Simulation summary

Q: What does DFT-LDA give for Rh8Al5Ga3 (P1) (remark: doubtful: it includes the strain energy of another functional's geometry)?
A: The mixing energy relative to RhAl and RhGa in the P213 structure is -0.102 meV per atom.